{"formula": "hydroxylated (101) surface of α-cristobalite SiO2 with 4.9 single silanol groups nm⁻²", "case": "etch step (*NH)(*O)2SiF + CH3F(g) → (*O)2SiF2···*NH(CH3) (CH3F adding across the Si-N back bond; NH in place of one of the site's O neighbours), 1.63 nm² slab cell", "xc": "r²SCAN+rVV10", "remark": "this method missed its lab check on barriers", "activation barrier (from the adsorbed state) [eV]": 2.53, "transition-state energy (relative to the separated reactants) [eV]": 2.17, "reverse barrier [eV]": 2.75}